Simulation summary

Task: estimate the r2SCAN meta-GGA result for B2 LuIr in Pm-3m.
Answer: root-mean-square Fermi velocity 5.67 10⁵ m/s, plasma frequency along a 3.96 eV, plasma frequency along b 3.96 eV and plasma frequency along c 3.96 eV

Task: estimate the r2SCAN meta-GGA result for half-Heusler NbCoSb.
Answer: root-mean-square Fermi velocity 2.21 10⁵ m/s, plasma frequency along a 3.02 eV, plasma frequency along b 3.02 eV and plasma frequency along c 3.02 eV

Task: estimate the r2SCAN meta-GGA result for tetragonal CaCo2Si2 in I4/mmm, tetragonal.
Answer: root-mean-square Fermi velocity 5.55 10⁵ m/s, plasma frequency along a 3.72 eV, plasma frequency along b 3.72 eV and plasma frequency along c 4.91 eV

Q: What does r2SCAN meta-GGA give for orthorhombic HfMoSi in Pnma, orthorhombic?
A: The root-mean-square Fermi velocity is 3.83 10⁵ m/s, the plasma frequency along a is 3.22 eV, the plasma frequency along b is 2.77 eV and the plasma frequency along c is 3.12 eV.

Task: estimate the r2SCAN meta-GGA result for orthorhombic TiNiAl in Imma, orthorhombic.
Answer: root-mean-square Fermi velocity 3.29 10⁵ m/s

Q: What does r2SCAN meta-GGA give for orthorhombic HfFeAl in Imma, orthorhombic?
A: The root-mean-square Fermi velocity is 4.14 10⁵ m/s, the plasma frequency along a is 4.11 eV, the plasma frequency along b is 3.05 eV and the plasma frequency along c is 4.41 eV.

Task: estimate the r2SCAN meta-GGA result for orthorhombic WRe2Rh3 in Pmma, orthorhombic.
Answer: root-mean-square Fermi velocity 5.79 10⁵ m/s